DFT results

According to LAK on r2SCAN geometries, an In atom (bonded to 6 O; to 5 O without the defect; 2.69 Å from the defect) at interstitial H (charge -1; as a hydroxyl; nearest metals In at 2.7 Å, In at 2.9 Å, Ga at 3.1 Å, Ga at 3.2 Å and In at 3.2 Å) in amorphous oxide with a metal composition of In:Ga:Zn = 1:2:1 (remark: such values missed their lab check, which had only other elements; a learned potential made the glass; metals trap two of the electrons, and in HSE06 such forms are almost never as stable as charge +1; includes a lasting rearrangement of the glass) has a QCC C_Q for In-115 of -157 MHz.
At the LAK on r2SCAN geometries level, an In atom (bonded to 5 O; 2.87 Å from the defect) at interstitial H (charge +1; as a hydroxyl; nearest metals In at 2.8 Å, Zn at 2.8 Å, In at 2.9 Å, Ga at 3.4 Å and In at 3.7 Å) in amorphous oxide with a metal composition of In:Ga:Zn = 10:1:1 (remark: such values missed their lab check, which had only other elements; a learned potential made the glass; includes a lasting rearrangement of the glass) shows a QCC C_Q for In-115 of -269 MHz.
At the LAK on r2SCAN geometries level, an In atom (bonded to 5 O at 2.01 to 2.35 Å) in amorphous oxide with a metal composition of In:Ga:Zn = 3:2:1 (defect-free, quenched sample 8) (remark: such values missed their lab check, which had only other elements; a learned potential made the glass) shows a QCC C_Q for In-115 of -298 MHz.
According to r2SCAN, an In atom (bonded to 5 O; to 6 O without the defect; 2.55 Å from the defect) at an O vacancy holding one H (charge +1; as H on metal; the missing O was bonded to 3 In and 1 Zn; nearest metals In at 2.0 Å, Zn at 2.3 Å, In at 2.4 Å, In at 2.5 Å and Zn at 2.8 Å) in amorphous oxide with a metal composition of In:Ga:Zn = 2:1:3 (remark: such values missed their lab check, which had only other elements; a learned potential made the glass) has a QCC C_Q for In-115 of 250 MHz and a quadrupolar asymmetry of 0.73.